Calculated properties

Formula  Case  Method  Remark  Net spin on all the Na atoms [electrons]  Net spin on all the O atoms [electrons]  Net spin on all the S atoms [electrons]  Net spin on all the Zn atoms [electrons]
zinc oxide  S_O–Na_Zn pair, q = 0, S = 1/2, approximately C_3v symmetry  PBEsol on HSE06 geometries  this charge is never the stable one; not a gapped ground state in this method  0.01  0.55  0.30  0.14